Computed values

O2 adsorbed on Cu(111) by rev-vdW-DF2 (remark: this method missed its lab check on binding energies) -> harmonic Gibbs free energy of adsorption at 10 Pa and 200 °C 0.20 eV, harmonic Gibbs free energy of adsorption at 10 Pa and 300 °C 0.45 eV, harmonic Gibbs free energy of adsorption at 10 Pa and 400 °C 0.69 eV
gas-phase EI fragmentation pathway BH₂(OH₂) + e⁻ → [BH₂]⁺ + H₂O + 2e⁻ by ωB97M-V//ωB97X-D3(BJ) (remark: not checked against measurements; the neutral has a lower form) -> thermochemical onset at 0 K 8.74 eV
two-layer heterojunction with PtS₂ above and polar α-In₂Se₃ below, 2×2 on √3×√3 cells, rotated by 30°, the polar layer strained to fit, the polar layer's dipole away from PtS2, which lies on its sixfold side by HSE06 on r2SCAN+rVV10 geometries (remark: not checked against measurements) -> valence band maximum relative to the vacuum above (at 0.67 of the way from Γ to M in the supercell's folded zone) -6.858 eV, proportion of the valence-band-edge state localised in layer 1 from the bottom 34 %, proportion of the valence-band-edge state localised in layer 2 from the bottom 66 %, E_CBM at the supercell Γ point with the upper vacuum level set to zero -5.464 eV, contribution of layer 1 from the bottom to the conduction band minimum 98 %, contribution of layer 2 from the bottom to the conduction band minimum 2 %
wet-chemical oxidation of the Ge-Ge bond in a GeHF₂-GeH₃ cluster representing germanium by aqueous HO₂⁻, 3 further explicit waters, etchant at 1 mol/L, multistep oxidation by ωB97M-V/SMD//B3LYP-D4 (remark: this method missed its lab check; probably too high, as this functional overestimates saddles with a long O-O bond; ωB97M-V's barriers for Ge and SiGe are far above those from measured etch rates) -> Gibbs energy of activation at 25 °C taken as the largest increase from the reactants or any preceding minimum on or off the reaction path 99.3 kJ/mol, decadic logarithm of the Eyring–Polanyi rate per bond in s⁻¹ at 25 °C with etchant at 1 mol dm⁻³ -4.6, log k2 (Eyring, per bond, k2 in M⁻¹ s⁻¹, 25 °C, infinite dilution) 2.2